Simulation summary

Crystal, Functional, Remark, Result
bond scission of adsorbed RuH2 that gives RuH* and H* on ruthenium (0001), rev-vdW-DF2, this method missed its lab check, activation barrier from the adsorbed reactant 0.12 eV
bond scission of adsorbed HCHO that gives CH2* and O* on molybdenum (111), optB88-vdW//rev-vdW-DF2, the same calculation in rev-vdW-DF2 missed its lab check, activation barrier from the adsorbed reactant 0.55 eV; energy of the transition state relative to the gas-phase reactant -1.64 eV